formula & symmetry & case & method & volume [Å³/atom] \\
\hline
Ba2Mg4InSn3 & P-4m2 & - & PET-OMat-S (machine-learned potential) & 29.8 \\
Ca2AgSbS4 & Imma, no. 74 & Imma-type order, 46% pairs of dissimilar atoms & PBEsol & 21.6 \\
ordered Mg0.25Zn0.75O & Pm, no. 6 & -0.75% [001] uniaxial strain & PBEsol & 11.8 \\
ZrW4Se10 & P-3m1, no. 164 & - & rev-vdW-DF2 & 21.1 \\